Q: What does r²SCAN+rVV10 give for In2BaSe4(011) [Fddd, No. 70] (terminated by Se over 3 Se, from the bulk band edges)?
A: The ionization potential is 6.15 eV.